First-principles data

## ordered In0.5Ga0.5Se, 2D sheet
r2SCAN+rVV10 results
remark: doubtful
ionization energy: 6.38 eV